crystal, case, method, remark, transition level above valence band of amorphous Hf0.5Zr0.5O2 (+2/+1) [eV]
missing O atom near the interface of amorphous Hf0.5Zr0.5O2 with amorphous SiO2, "layer: amorphous Hf0.5Zr0.5O2, distance from interface 1: 0.3 Å, bonded atoms: 1 Si + 1 Zr", TASK, one site in one model; a metastable level in HSE06; a lower structure may be missing; the same calculation in HSE06 missed its lab check, 3.96